N replacing O near the interface of an amorphous HfO2 layer on amorphous InGa3Zn2O8 (1.1 Å into the amorphous HfO2 from interface 1, at a site bonded to 3 Hf) was studied in DFT (r2SCAN) (remark: one site in one model; shallow levels aren't counted; includes a wider rearrangement of the stack; a more oxidized form may be more stable), where its stable defect charge at E_F − E_V = 0, with E_V that of a-InGa3Zn2O8 equals 5 e and its stable charge state at the CBM of amorphous InGa3Zn2O8 equals -1 e.